Relaxed structures from a DFT study of Cu on Zn's site at the perfect screw dislocation in ZnSe (F-43m)

They can include metastable forms and reference structures, such as a clean host or a free molecule. Learned potentials proposed many of the starting structures, and made any amorphous part.

The defect in the dipole's cell (CuSe288Zn287, charge +1, net moment 0.3 μB), relaxed in r2SCAN:
576
Lattice="21.2817 -19.6264 2.0022 20.5827 19.6264 -2.0039 0 0 16.0278" pbc="T T T"
Zn 30.059 10.238 -0.959
Se 13.79 9.339 -0.815
Zn 13.805 6.883 -0.697
Se 27.726 9.47 -0.749
Zn 16.107 10.155 -0.654
Se 16.101 12.606 -0.656
Se 20.76 9.392 -0.568
Zn 23.068 10.235 -0.595
Zn 25.375 13.523 -0.627
Se 18.462 6.092 -0.527
Se 25.42 6.182 -0.55
Zn 20.767 6.94 -0.494
Se 23.063 12.689 -0.546
Zn 18.407 13.445 -0.543
Zn 25.434 3.738 -0.364
Se 18.384 15.896 -0.404
Zn 20.681 16.744 -0.364
Se 23.148 2.877 -0.281
Zn 18.488 3.64 -0.342
Se 20.593 19.192 -0.094
Se 20.961 -0.429 0.056
Se 27.815 -0.386 0.122
Zn 16.347 0.347 0.054
Zn 23.239 0.437 0.05
Se 14.085 -0.509 0.153
Zn 21.038 -2.877 0.326
Se 5.657 2.919 0.312
Se 25.704 -3.647 0.423
Zn 35.92 3.594 0.433
Zn 14.105 -2.929 0.539
Zn 28.031 -2.857 0.532
Se 33.621 2.733 0.641
Zn 7.926 3.796 0.589
Se 7.962 6.223 0.716
Se 30.396 -6.943 0.801
Zn 11.803 -6.169 0.909
Se 11.8 -3.731 0.935
Zn 31.249 6.948 0.901
Se 10.295 9.389 0.953
Se 31.232 9.401 1.009
Zn 32.721 -6.159 1.072
Se 32.704 -3.712 1.059
Zn 10.309 6.934 1.057
Se 9.468 -6.934 1.161
Se 28.903 6.236 1.235
Zn 12.623 10.171 1.161
Se 12.678 2.726 1.313
Se 14.97 6.05 1.339
Zn 26.555 10.275 1.277
Zn 14.932 13.42 1.337
Zn 7.1 -2.855 1.43
Zn 35.017 -2.933 1.444
Zn 28.886 3.809 1.358
Se 17.276 9.346 1.364
Se 24.243 9.439 1.402
Zn 19.584 10.189 1.432
Se 26.555 12.727 1.353
Se 4.771 -3.645 1.539
Zn 14.981 3.583 1.523
Se 21.943 6.14 1.519
Zn 17.28 6.89 1.456
Zn 24.246 6.988 1.455
Se 19.579 12.643 1.459
Zn 21.885 13.485 1.47
Se 26.62 2.909 1.644
Se 21.86 15.939 1.618
Se 19.678 2.834 1.693
Zn 21.97 3.692 1.701
Se 6.885 -0.379 1.822
Se 34.928 -0.52 1.861
Zn 37.213 0.342 1.938
Zn 2.288 0.434 1.912
Zn 19.795 0.393 2.033
Se 17.519 -0.468 2.08
Se 24.407 -0.393 2.084
Zn 12.786 0.289 2.06
Zn 26.68 0.477 2.1
Se 20.013 -16.796 2.273
Zn 22.305 -15.937 2.262
Se 22.215 -3.684 2.349
Zn 8.988 0.632 2.254
Zn 4.481 3.742 2.328
Se 22.285 -13.488 2.444
Zn 17.569 -2.915 2.364
Zn 24.518 -2.844 2.393
Se 37.11 2.78 2.392
Zn 17.633 -12.73 2.509
Zn 24.586 -12.638 2.506
Zn 19.934 -9.433 2.534
Se 19.931 -6.979 2.511
Zn 22.236 -6.139 2.497
Se 15.277 -3.757 2.534
Se 15.325 -13.568 2.626
Se 17.627 -10.275 2.605
Se 24.588 -10.188 2.562
Se 26.903 -6.904 2.613
Zn 15.285 -6.202 2.637
Se 29.236 -3.64 2.592
Se 9.139 3.006 2.617
Zn 26.9 -9.356 2.687
Zn 32.502 3.663 2.728
Zn 12.978 -9.449 2.809
Zn 29.232 -6.103 2.768
Se 31.596 -0.374 2.838
Se 12.97 -7.001 2.883
Se 32.43 6.114 2.858
Zn 10.648 -2.855 2.967
Zn 31.55 -2.793 3.028
Zn 30.06 10.236 3.05
Se 33.897 -7.006 3.092
Se 11.478 6.084 3.107
Zn 8.301 -6.094 3.203
Se 10.78 -0.454 3.218
Zn 11.52 3.625 3.221
Se 13.79 9.339 3.19
Se 30.139 3.039 3.302
Zn 13.804 6.883 3.31
Zn 27.723 7.023 3.262
Se 27.727 9.466 3.26
Se 36.2 -3.763 3.446
Se 8.305 -3.63 3.375
Se 20.759 9.393 3.44
Zn 16.106 10.156 3.352
Zn 23.068 10.236 3.413
Se 16.101 12.607 3.35
Zn 25.374 13.523 3.381
Se 18.461 6.093 3.48
Se 25.421 6.18 3.455
Zn 20.766 6.941 3.512
Se 23.062 12.69 3.461
Zn 18.407 13.446 3.464
Zn 38.493 -2.92 3.612
Zn 3.581 -2.848 3.576
Cu 29.736 0.787 3.634
Se 16.193 2.782 3.58
Zn 25.436 3.735 3.627
Se 18.386 15.897 3.602
Zn 20.682 16.746 3.643
Se 23.148 2.876 3.723
Zn 18.487 3.641 3.664
Se 38.429 -0.474 3.893
Se 3.455 -0.397 3.882
Zn 40.708 0.39 3.935
Zn 5.712 0.497 3.875
Se 20.595 19.194 3.909
Zn 33.62 0.314 4
Se 20.961 -0.428 4.062
Se 27.859 -0.44 4.12
Zn 16.347 0.348 4.061
Zn 23.239 0.436 4.052
Se 23.48 -16.752 4.244
Se 14.085 -0.509 4.16
Zn 18.826 -15.99 4.307
Zn 21.039 -2.877 4.332
Se 5.657 2.919 4.319
Se 18.742 -3.723 4.377
Se 25.697 -3.663 4.431
Se 18.806 -13.536 4.493
Se 25.76 -13.442 4.51
Zn 21.109 -12.688 4.458
Se 21.105 -10.235 4.534
Se 23.408 -6.941 4.513
Zn 18.761 -6.175 4.513
Zn 14.105 -2.93 4.547
Zn 28.025 -2.898 4.548
Zn 35.918 3.591 4.451
Zn 16.463 -9.46 4.624
Zn 23.412 -9.395 4.559
Se 16.456 -7.01 4.63
Zn 25.719 -6.117 4.594
Zn 7.927 3.796 4.595
Zn 14.172 -12.724 4.663
Zn 28.063 -12.606 4.702
Se 28.072 -10.162 4.711
Se 33.609 2.753 4.666
Se 7.962 6.223 4.723
Se 14.148 -10.273 4.786
Se 30.399 -6.942 4.81
Zn 30.406 -9.397 4.924
Zn 11.803 -6.169 4.917
Se 11.8 -3.731 4.942
Zn 31.249 6.94 4.91
Se 32.725 -3.725 5.034
Se 10.295 9.389 4.96
Se 31.23 9.394 5.017
Zn 32.73 -6.165 5.063
Zn 10.309 6.934 5.064
Se 9.468 -6.936 5.169
Se 28.906 6.208 5.236
Zn 12.623 10.172 5.166
Se 12.678 2.726 5.32
Zn 28.896 3.771 5.34
Se 14.969 6.05 5.346
Zn 26.554 10.274 5.284
Zn 14.931 13.422 5.343
Zn 7.099 -2.855 5.438
Zn 35.03 -2.924 5.44
Se 17.275 9.347 5.371
Se 24.243 9.437 5.408
Zn 19.583 10.19 5.439
Se 26.554 12.726 5.361
Se 4.771 -3.645 5.546
Zn 14.98 3.583 5.53
Se 21.943 6.14 5.525
Zn 17.279 6.891 5.463
Zn 24.246 6.986 5.459
Se 19.578 12.644 5.467
Zn 21.884 13.486 5.477
Se 26.62 2.897 5.633
Se 21.859 15.94 5.626
Se 19.677 2.834 5.699
Zn 21.97 3.691 5.704
Se 35.01 -0.506 5.833
Se 6.885 -0.379 5.829
Zn 2.29 0.434 5.918
Zn 37.272 0.35 5.922
Zn 19.795 0.393 6.039
Se 17.519 -0.468 6.087
Se 24.412 -0.4 6.081
Zn 12.785 0.288 6.067
Zn 26.684 0.466 6.062
Se 20.015 -16.795 6.279
Zn 22.306 -15.936 6.268
Zn 8.988 0.632 6.261
Zn 4.482 3.742 6.335
Se 22.214 -3.685 6.357
Zn 17.568 -2.915 6.371
Zn 24.518 -2.85 6.401
Se 37.123 2.784 6.401
Se 22.285 -13.487 6.451
Zn 17.632 -12.731 6.518
Zn 24.586 -12.638 6.513
Zn 19.934 -9.434 6.542
Se 19.93 -6.98 6.518
Zn 22.236 -6.14 6.505
Se 15.276 -3.758 6.541
Se 15.323 -13.57 6.637
Se 17.627 -10.275 6.613
Se 24.588 -10.188 6.569
Se 26.903 -6.906 6.621
Zn 15.284 -6.203 6.645
Se 29.243 -3.646 6.607
Se 9.139 3.005 6.624
Zn 26.9 -9.357 6.695
Zn 12.977 -9.451 6.818
Zn 29.233 -6.107 6.779
Se 31.739 -0.475 6.788
Zn 32.457 3.636 6.761
Se 12.969 -7.003 6.891
Se 32.414 6.094 6.871
Zn 10.647 -2.855 6.974
Zn 31.587 -2.869 7.027
Se 33.897 -7.005 7.096
Se 11.478 6.084 7.114
Zn 30.059 10.234 7.056
Zn 8.3 -6.094 7.211
Se 10.78 -0.455 7.224
Zn 11.52 3.625 7.228
Se 13.789 9.339 7.198
Se 30.08 3.006 7.343
Zn 13.804 6.884 7.317
Zn 27.725 7.012 7.262
Se 27.728 9.458 7.262
Se 36.202 -3.76 7.45
Se 8.304 -3.631 7.383
Se 20.758 9.393 7.447
Zn 16.105 10.157 7.36
Zn 23.067 10.235 7.419
Se 16.099 12.608 7.357
Zn 25.373 13.523 7.388
Se 18.461 6.093 7.487
Se 25.423 6.173 7.457
Zn 20.766 6.94 7.519
Se 23.061 12.69 7.469
Zn 18.405 13.447 7.472
Zn 38.495 -2.917 7.618
Zn 3.58 -2.848 7.584
Se 16.192 2.783 7.587
Zn 25.438 3.728 7.623
Se 18.384 15.898 7.611
Zn 29.92 0.635 7.668
Se 23.149 2.873 7.725
Zn 18.487 3.641 7.671
Zn 20.681 16.746 7.651
Se 38.443 -0.471 7.902
Se 3.455 -0.396 7.889
Zn 40.718 0.392 7.944
Zn 5.712 0.498 7.883
Se 20.599 19.195 7.92
Zn 33.725 0.28 7.951
Se 20.964 -0.43 8.066
Se 27.83 -0.386 8.139
Zn 16.347 0.348 8.068
Zn 23.244 0.433 8.054
Se 14.085 -0.509 8.167
Se 23.481 -16.751 8.25
Zn 18.833 -15.983 8.316
Zn 21.038 -2.878 8.339
Se 5.658 2.919 8.326
Se 18.742 -3.725 8.384
Se 25.709 -3.646 8.437
Se 18.81 -13.531 8.501
Se 25.76 -13.442 8.517
Zn 21.113 -12.683 8.465
Se 21.108 -10.231 8.541
Se 23.413 -6.935 8.52
Zn 18.759 -6.177 8.52
Zn 28.038 -2.859 8.546
Zn 35.912 3.587 8.456
Zn 16.458 -9.465 8.631
Zn 23.415 -9.389 8.566
Se 16.454 -7.014 8.637
Zn 25.725 -6.105 8.6
Zn 14.104 -2.93 8.554
Zn 7.927 3.795 8.603
Zn 14.158 -12.736 8.672
Zn 28.064 -12.607 8.709
Se 28.072 -10.163 8.718
Se 33.612 2.726 8.667
Se 7.963 6.222 8.73
Se 14.143 -10.282 8.793
Se 30.4 -6.946 8.82
Zn 30.406 -9.4 8.932
Zn 11.802 -6.17 8.924
Se 11.8 -3.732 8.949
Zn 31.246 6.942 8.92
Se 10.295 9.388 8.969
Se 31.23 9.396 9.025
Zn 32.735 -6.18 9.077
Se 32.734 -3.744 9.059
Zn 10.309 6.933 9.072
Se 9.467 -6.938 9.175
Zn 12.624 10.167 9.177
Se 12.679 2.726 9.327
Se 28.901 6.223 9.251
Zn 26.556 10.27 9.287
Zn 7.098 -2.855 9.445
Zn 28.868 3.795 9.372
Se 14.969 6.051 9.354
Se 17.274 9.347 9.378
Se 24.244 9.434 9.412
Zn 19.583 10.19 9.447
Se 26.555 12.723 9.365
Zn 14.932 13.417 9.353
Zn 35.038 -2.935 9.45
Zn 14.981 3.584 9.538
Se 21.944 6.138 9.53
Zn 17.279 6.891 9.47
Zn 24.248 6.983 9.462
Se 19.575 12.644 9.475
Zn 21.883 13.486 9.485
Se 4.769 -3.645 9.554
Se 21.856 15.94 9.636
Se 19.678 2.833 9.704
Se 26.6 2.917 9.652
Zn 21.971 3.689 9.708
Se 35.023 -0.516 9.849
Se 6.883 -0.379 9.838
Zn 37.281 0.348 9.931
Zn 2.293 0.435 9.926
Zn 19.796 0.392 10.043
Se 17.52 -0.469 10.092
Se 24.4 -0.397 10.093
Zn 12.785 0.289 10.074
Zn 26.656 0.497 10.09
Se 20.02 -16.793 10.286
Zn 22.31 -15.933 10.276
Zn 8.986 0.632 10.27
Zn 4.483 3.743 10.342
Se 22.215 -3.685 10.363
Zn 17.568 -2.916 10.377
Zn 24.519 -2.848 10.406
Se 37.124 2.783 10.405
Se 22.288 -13.485 10.458
Zn 17.629 -12.732 10.525
Zn 24.588 -12.636 10.52
Zn 19.933 -9.434 10.549
Se 19.93 -6.98 10.525
Zn 22.236 -6.139 10.511
Se 15.276 -3.758 10.548
Se 15.32 -13.574 10.643
Se 17.626 -10.276 10.62
Se 24.589 -10.185 10.576
Se 26.904 -6.901 10.627
Se 29.24 -3.636 10.61
Se 9.139 3.005 10.632
Zn 26.901 -9.353 10.701
Zn 15.284 -6.203 10.651
Zn 12.976 -9.452 10.824
Zn 29.232 -6.099 10.782
Se 31.72 -0.464 10.791
Zn 32.46 3.628 10.759
Se 12.969 -7.004 10.898
Se 32.413 6.088 10.876
Zn 10.647 -2.855 10.981
Zn 31.58 -2.861 11.031
Se 33.899 -7.012 11.111
Se 11.478 6.084 11.122
Zn 30.059 10.236 11.064
Zn 8.3 -6.095 11.217
Se 10.78 -0.455 11.231
Zn 11.52 3.625 11.236
Se 13.788 9.341 11.21
Zn 13.804 6.884 11.326
Zn 27.721 7.022 11.275
Se 27.726 9.466 11.272
Se 8.304 -3.632 11.389
Se 30.077 3.006 11.352
Zn 16.105 10.156 11.369
Zn 23.069 10.233 11.424
Se 16.098 12.607 11.369
Zn 25.374 13.522 11.392
Se 36.203 -3.765 11.464
Se 18.463 6.092 11.493
Se 25.418 6.183 11.468
Zn 20.768 6.938 11.525
Se 20.76 9.391 11.452
Se 23.063 12.687 11.473
Zn 18.404 13.447 11.482
Zn 38.495 -2.918 11.628
Zn 3.577 -2.848 11.592
Se 16.194 2.782 11.594
Zn 25.424 3.741 11.644
Se 18.378 15.898 11.624
Zn 29.92 0.636 11.722
Se 23.142 2.875 11.736
Zn 18.489 3.639 11.678
Zn 20.676 16.746 11.661
Se 38.444 -0.472 11.915
Se 3.451 -0.396 11.901
Zn 33.722 0.29 11.94
Zn 5.708 0.497 11.892
Se 20.586 19.194 11.937
Zn 40.719 0.392 11.954
Se 20.958 -0.43 12.074
Se 27.82 -0.381 12.147
Zn 16.348 0.347 12.074
Zn 23.234 0.435 12.065
Se 14.086 -0.509 12.174
Se 23.484 -16.75 12.258
Zn 18.834 -15.983 12.321
Zn 21.037 -2.879 12.346
Se 5.657 2.92 12.334
Se 18.741 -3.726 12.391
Se 25.706 -3.645 12.444
Se 18.809 -13.531 12.507
Se 25.762 -13.441 12.524
Zn 21.112 -12.683 12.472
Se 21.108 -10.23 12.548
Se 23.413 -6.934 12.527
Zn 18.758 -6.178 12.527
Zn 35.914 3.587 12.459
Zn 16.457 -9.466 12.638
Zn 23.415 -9.388 12.572
Se 16.454 -7.015 12.644
Zn 25.724 -6.103 12.606
Zn 14.105 -2.93 12.56
Zn 28.034 -2.855 12.551
Zn 7.927 3.796 12.61
Zn 14.157 -12.739 12.678
Zn 28.064 -12.605 12.715
Se 28.072 -10.161 12.725
Se 33.613 2.728 12.67
Se 7.963 6.223 12.737
Se 14.142 -10.284 12.8
Se 30.399 -6.942 12.824
Zn 30.405 -9.397 12.937
Zn 11.803 -6.17 12.931
Zn 31.246 6.941 12.924
Se 11.8 -3.732 12.956
Se 10.295 9.39 12.975
Se 31.23 9.395 13.031
Zn 32.732 -6.175 13.084
Se 32.728 -3.736 13.065
Zn 10.309 6.935 13.078
Se 9.468 -6.936 13.182
Zn 12.621 10.175 13.186
Se 12.679 2.726 13.334
Se 28.9 6.224 13.259
Zn 26.554 10.276 13.295
Zn 28.866 3.796 13.379
Se 14.97 6.049 13.36
Se 17.276 9.345 13.385
Se 24.243 9.438 13.422
Se 26.555 12.728 13.373
Zn 14.927 13.419 13.362
Zn 7.099 -2.855 13.451
Zn 35.032 -2.933 13.458
Zn 14.982 3.582 13.544
Se 21.943 6.139 13.54
Zn 17.281 6.889 13.477
Zn 24.246 6.987 13.476
Zn 19.585 10.187 13.452
Se 19.579 12.642 13.48
Zn 21.886 13.484 13.49
Se 4.771 -3.646 13.559
Se 21.859 15.938 13.639
Se 19.678 2.833 13.714
Se 26.597 2.919 13.661
Zn 21.971 3.691 13.722
Se 35.012 -0.512 13.848
Se 6.884 -0.379 13.844
Zn 37.274 0.348 13.939
Zn 2.283 0.434 13.938
Se 17.519 -0.469 14.1
Se 24.394 -0.396 14.102
Zn 12.786 0.289 14.081
Zn 19.796 0.392 14.054
Zn 26.65 0.498 14.101
Se 20.021 -16.793 14.292
Zn 22.31 -15.933 14.282
Zn 8.987 0.633 14.275
Zn 4.481 3.742 14.35
Se 22.214 -3.685 14.37
Zn 17.568 -2.916 14.384
Zn 24.517 -2.847 14.414
Se 37.125 2.784 14.409
Se 22.288 -13.485 14.464
Zn 17.629 -12.732 14.53
Zn 24.588 -12.636 14.526
Se 19.93 -6.98 14.532
Zn 22.236 -6.139 14.518
Se 15.321 -13.574 14.649
Se 17.626 -10.276 14.626
Se 24.589 -10.185 14.583
Zn 19.933 -9.434 14.556
Se 26.903 -6.901 14.634
Se 15.276 -3.758 14.555
Se 29.234 -3.635 14.615
Se 9.139 3.006 14.638
Zn 26.901 -9.353 14.707
Zn 15.284 -6.203 14.658
Zn 12.976 -9.452 14.83
Zn 29.23 -6.098 14.787
Se 31.705 -0.457 14.815
Zn 32.457 3.631 14.763
Se 12.969 -7.004 14.904
Se 32.414 6.09 14.881
Zn 10.648 -2.854 14.987
Zn 31.572 -2.856 15.036
Se 33.891 -6.999 15.125
Se 11.478 6.085 15.128
Zn 8.3 -6.093 15.224
Se 10.78 -0.454 15.238
Zn 11.52 3.625 15.242
Zn 27.72 7.027 15.28
Se 8.305 -3.63 15.395
Se 30.079 3.006 15.355
Se 36.19 -3.762 15.476
Zn 38.484 -2.917 15.64
Zn 3.58 -2.849 15.597
Se 16.193 2.782 15.601
Zn 29.918 0.643 15.779
Se 38.408 -0.473 15.94
Se 3.455 -0.398 15.905
Zn 33.723 0.29 15.934
Zn 5.711 0.497 15.897
Zn 40.693 0.388 15.97
Se 23.48 -16.752 16.266
Zn 18.834 -15.982 16.326
Se 18.742 -3.725 16.398
Se 18.81 -13.531 16.512
Se 25.76 -13.442 16.531
Zn 21.113 -12.683 16.478
Se 23.412 -6.935 16.534
Zn 18.759 -6.177 16.534
Se 21.108 -10.231 16.555
Zn 16.458 -9.465 16.645
Zn 23.415 -9.389 16.579
Zn 25.723 -6.105 16.614
Zn 14.158 -12.737 16.684
Zn 28.063 -12.606 16.722
Se 28.071 -10.162 16.731
Se 16.454 -7.014 16.651
Se 14.143 -10.282 16.806
Zn 30.405 -9.398 16.945
